DFT results

Within rev-vdW-DF2, the splitting of surface-bound OH into adsorbed hydrogen and oxygen atoms on Mo(110) is found to have a O-H distance in the transition state (breaking bond) of 1.16 Å, a magnitude of the transition state's imaginary frequency (rigid slab) of 1055 cm-1, a net Bader charge on the adsorbate in the transition state of -0.86 e and a zero-point correction to the forward barrier of -0.18 eV.